Simulation summary

We ran r²SCAN on Ga2Pd5LaCa [P4/mmm] and found that its Ga 4s electron count per atom (filled states) is 1.2, its occupied Ga 4s band center relative to the Fermi level is -6.99 eV, its Ga 4p electron count per atom (filled states) is 2.4 and its occupied Ga 4p band center relative to the Fermi level is -2.87 eV.

When RuOF2 [P21/c] is calculated with r²SCAN, the Ru 4d electron count per atom (filled states) is 5.8, the centroid of the occupied Ru 4d PDOS (E_VBM = 0) is -3.43 eV, the O 2p electron count per atom (filled states) is 4.6, the centroid of the occupied O 2p PDOS (E_VBM = 0) is -4.74 eV, the F 2p electron count per atom (filled states) is 5.5 and the centroid of the occupied F 2p PDOS (E_VBM = 0) is -5.24 eV.

We ran r²SCAN on Zr2CrS4 [C2/m] and found that its Cr 3d electron count per atom (filled states) is 4.8, its occupied Cr 3d band center relative to the Fermi level is -2.44 eV, its Zr 4d electron count per atom (filled states) is 2.9, its S 3p electron count per atom (filled states) is 4.6 and its occupied S 3p band center relative to the Fermi level is -4.56 eV.

When Sn8NiLa4 [Pmm2] is calculated with r²SCAN, the La 5d electron count per atom (filled states) is 2.2, the occupied La 5d band center relative to the Fermi level is -1.91 eV, the La 4f electron count per atom (filled states) is 0.1, the occupied La 4f band center relative to the Fermi level is -1.31 eV, the Ni 3d electron count per atom (filled states) is 8.9 and the occupied Ni 3d band center relative to the Fermi level is -1.91 eV.

When Ga8PtPd2 [C2/m] is calculated with r²SCAN, the Ga 4p electron count per atom (filled states) is 2.0 and the occupied Ga 4p band center relative to the Fermi level is -4.32 eV.

We ran r²SCAN+rVV10 on CrRhTe4 [P2/m] and found that its Cr 3d electron count per atom (filled states) is 4.9, its occupied Cr 3d band center relative to the Fermi level is -1.95 eV, its Rh 4d electron count per atom (filled states) is 8.3, its occupied Rh 4d band center relative to the Fermi level is -2.66 eV, its Te 5s electron count per atom (filled states) is 1.8 and its occupied Te 5s band center relative to the Fermi level is -11.26 eV.

We ran r²SCAN on Sn2Pd3Ni3 [Pmmm] and found that its Ni 3d electron count per atom (filled states) is 8.9, its occupied Ni 3d band center relative to the Fermi level is -1.32 eV, its Pd 4d electron count per atom (filled states) is 9.3, its occupied Pd 4d band center relative to the Fermi level is -3.24 eV, its Sn 5s electron count per atom (filled states) is 1.4 and its occupied Sn 5s band center relative to the Fermi level is -7.95 eV.

When Sc3CF3 [R-3] is calculated with r²SCAN+rVV10, the Sc 3d electron count per atom (filled states) is 1.6, the occupied Sc 3d band center relative to the Fermi level is -3.65 eV, the C 2p electron count per atom (filled states) is 3.5, the occupied C 2p band center relative to the Fermi level is -3.18 eV, the F 2p electron count per atom (filled states) is 5.6 and the occupied F 2p band center relative to the Fermi level is -8.36 eV.

When C22H24Eu2O16 [P-1] is calculated with r²SCAN+rVV10, the C 2p electron count per atom (filled states) is 2.6, the centroid of the occupied C 2p PDOS (E_VBM = 0) is -4.40 eV, the O 2p electron count per atom (filled states) is 4.8 and the centroid of the occupied O 2p PDOS (E_VBM = 0) is -3.14 eV.

We ran r²SCAN+rVV10 on In3SbTe6 [P21/m] and found that its In 5s electron count per atom (filled states) is 1.2, its centroid of the occupied In 5s PDOS (E_VBM = 0) is -6.05 eV, its In 5p electron count per atom (filled states) is 1.7, its Sb 5s electron count per atom (filled states) is 1.9, its centroid of the occupied Sb 5s PDOS (E_VBM = 0) is -9.02 eV and its Sb 5p electron count per atom (filled states) is 2.8.

When Hf3CuAu2Zn3 [P-62m] is calculated with r²SCAN, the Hf 5d electron count per atom (filled states) is 3.4, the occupied Hf 5d band center relative to the Fermi level is -2.57 eV, the Cu 3d electron count per atom (filled states) is 9.7, the occupied Cu 3d band center relative to the Fermi level is -3.47 eV, the Au 5d electron count per atom (filled states) is 9.4 and the occupied Au 5d band center relative to the Fermi level is -5.96 eV.

We ran r²SCAN on ZnPd4Sr2Sb3 [P-4m2] and found that its Sb 5p electron count per atom (filled states) is 3.9 and its occupied Sb 5p band center relative to the Fermi level is -3.24 eV.

When RbBrCl [I4/mmm] is calculated with r²SCAN+rVV10, the Rb 4p electron count per atom (filled states) is 6.0, the centroid of the occupied Rb 4p PDOS (E_VBM = 0) is -8.68 eV, the Br 4p electron count per atom (filled states) is 5.1, the centroid of the occupied Br 4p PDOS (E_VBM = 0) is -1.76 eV, the Cl 3p electron count per atom (filled states) is 5.7 and the centroid of the occupied Cl 3p PDOS (E_VBM = 0) is -0.83 eV.

We ran r²SCAN on K2NiF4-type ZnRb2F4 and found that its Rb 4p electron count per atom (filled states) is 6.0, its centroid of the occupied Rb 4p PDOS (E_VBM = 0) is -8.09 eV, its Zn 3d electron count per atom (filled states) is 10, its centroid of the occupied Zn 3d PDOS (E_VBM = 0) is -3.12 eV, its F 2p electron count per atom (filled states) is 5.8 and its centroid of the occupied F 2p PDOS (E_VBM = 0) is -2.13 eV.

We ran r²SCAN on Ba2AuGe3 [P-6m2] and found that its Ba 5p electron count per atom (filled states) is 6.0, its occupied Ba 5p band center relative to the Fermi level is -13.62 eV, its Au 5d electron count per atom (filled states) is 9.7, its occupied Au 5d band center relative to the Fermi level is -4.72 eV, its Ge 4s electron count per atom (filled states) is 1.6 and its occupied Ge 4s band center relative to the Fermi level is -8.22 eV.

We ran r²SCAN on Zn3CoZr4 [P4/mmm] and found that its Zr 4d electron count per atom (filled states) is 3.5, its occupied Zr 4d band center relative to the Fermi level is -1.74 eV, its Co 3d electron count per atom (filled states) is 7.7, its occupied Co 3d band center relative to the Fermi level is -2.35 eV, its Zn 3d electron count per atom (filled states) is 9.9 and its occupied Zn 3d band center relative to the Fermi level is -7.22 eV.

When Fe2Sc3Si3 [Cmcm] is calculated with r²SCAN, the Sc 3d electron count per atom (filled states) is 1.9, the occupied Sc 3d band center relative to the Fermi level is -2.00 eV, the Fe 3d electron count per atom (filled states) is 6.9, the occupied Fe 3d band center relative to the Fermi level is -2.21 eV, the Si 3p electron count per atom (filled states) is 3.3 and the occupied Si 3p band center relative to the Fermi level is -3.14 eV.

When Tm2SrS4 [Pnma] is calculated with r²SCAN, the Tm 5d electron count per atom (filled states) is 1.8, the S 3p electron count per atom (filled states) is 4.9 and the centroid of the occupied S 3p PDOS (E_VBM = 0) is -1.89 eV.

We ran r²SCAN+U on Na3FeAsO7B [P21/m] and found that its Fe 3d electron count per atom (filled states) is 5.6, its centroid of the occupied Fe 3d PDOS (E_VBM = 0) is -6.10 eV, its B 2p electron count per atom (filled states) is 1.1, its centroid of the occupied B 2p PDOS (E_VBM = 0) is -3.90 eV, its As 4s electron count per atom (filled states) is 0.5 and its centroid of the occupied As 4s PDOS (E_VBM = 0) is -9.52 eV.

We ran r²SCAN+U on KNaFeSi4O10 [P-1] and found that its O 2p electron count per atom (filled states) is 5.2 and its centroid of the occupied O 2p PDOS (E_VBM = 0) is -5.07 eV.

When SnGa4Ag3Ca2 [P-4m2] is calculated with r²SCAN, the Sn 5s electron count per atom (filled states) is 1.3, the occupied Sn 5s band center relative to the Fermi level is -7.91 eV, the Sn 5p electron count per atom (filled states) is 2.9 and the occupied Sn 5p band center relative to the Fermi level is -3.67 eV.

We ran r²SCAN on Rb2GaF5 [P4/mmm] and found that its F 2p electron count per atom (filled states) is 5.7 and its centroid of the occupied F 2p PDOS (E_VBM = 0) is -1.13 eV.

When Bi2EuO4Cl [P4/mmm] is calculated with r²SCAN, the Bi 6p electron count per atom (filled states) is 1.4, the centroid of the occupied Bi 6p PDOS (E_VBM = 0) is -3.63 eV, the O 2p electron count per atom (filled states) is 4.9, the centroid of the occupied O 2p PDOS (E_VBM = 0) is -2.49 eV, the Cl 3p electron count per atom (filled states) is 5.6 and the centroid of the occupied Cl 3p PDOS (E_VBM = 0) is -2.21 eV.

We ran r²SCAN on La3PN5 [I4/mcm] and found that its La 5d electron count per atom (filled states) is 1.4, its occupied La 5d band center relative to the Fermi level is -2.58 eV, its La 4f electron count per atom (filled states) is 0.2, its occupied La 4f band center relative to the Fermi level is -1.53 eV, its P 3p electron count per atom (filled states) is 1.1 and its occupied P 3p band center relative to the Fermi level is -4.79 eV.